1. Mg2Co5SiB2 [P4/mbm]: DFT-r2SCAN E_ads(H2O) − E_ads(NH3) (r2SCAN) 0.13 eV
2. AcRh2Sn [Cmcm], slab: large: DFT-r2SCAN E_ads(H2O) − E_ads(NH3) (r2SCAN) -0.010 eV